Computed values

* RuV$_2$O$_6$ in P2$_1$: r²SCAN mass per unit volume 5.51 g/cm3, decomposition energy ΔE$_d$ (compound minus competing phases) -8 meV atom⁻¹, cohesion energy 5.79 eV/atom, DOS at E$_F$ 0.12 per eV per atom
* MnCoPtAl in P4/nmm: r²SCAN mass per unit volume 10.68 g/cm3, decomposition energy ΔE$_d$ (compound minus competing phases) 26 meV atom⁻¹, cohesion energy 4.99 eV/atom, DOS at E$_F$ 0.23 per eV per atom